- C₆H₁₁N₂O₄P (space group C222₁, No. 20): r2SCAN+rVV10 ΔE(VB1–VB2) 0.00 eV
- KZn₂TlSb₂ (space group P-3m1, No. 164): r2SCAN+rVV10 ΔE(VB1–VB2) 0.02 eV